Computed values

4H-silicon carbide (P63mc, no. 186), C–Mg complex (C(Si)–Mg(Si)), 4H polytype, charge 0, spin 1, on the hexagonal site of Si and the quasi-cubic site of Si, about C1 symmetry, nucleus: Si with 4 C at 1.82 to 1.89 Å, 1.86 Å from the atom with the most spin by DD-PBE0 on HSE06 geometries (remark: the ground state is unsure; the isotropic part lacks core polarization) -> ²⁹Si a_iso 19.3 MHz, ²⁹Si anisotropic hyperfine parameter b (with A∥ = a + 2b) 0.31 MHz
zinc-blende SiGe (F-43m), interstitial Mn, an ordered alloy, charge 0, spin 3/2, about C3v symmetry, nucleus: Si with 4 Ge at 2.40 Å, 9.91 Å from the atom with the most spin, mean of 3 alike by DD-PBE0 on HSE06 geometries (remark: the ground state is unsure; the isotropic part lacks core polarization) -> ²⁹Si a_iso 2.77 MHz, ²⁹Si anisotropic hyperfine parameter b (with A∥ = a + 2b) 0.10 MHz
diamond cubic Si (Fd-3m), Zn on Si's site next to interstitial Cr, charge 0, spin 2, about Cs symmetry, nucleus: Si with 4 Si at 2.33 to 2.42 Å and 1 Cr at 2.54 Å, 2.54 Å from the atom with the most spin, mean of 2 alike by PBEsol on HSE06 geometries (remark: the isotropic part lacks core polarization) -> ²⁹Si a_iso 5.11 MHz, ²⁹Si anisotropic hyperfine parameter b (with A∥ = a + 2b) 1.25 MHz
β-silicon nitride, Al–B complex (Al(Si)–B(Si)), charge -1, spin 1/2, about Cs symmetry, nucleus: Si with 4 N at 1.73 to 1.74 Å, 3.39 Å from the atom with the most spin, mean of 2 alike by hybrid DFT (HSE06) (remark: the isotropic part lacks core polarization) -> ²⁹Si a_iso 2.72 MHz, ²⁹Si anisotropic hyperfine parameter b (with A∥ = a + 2b) -0.48 MHz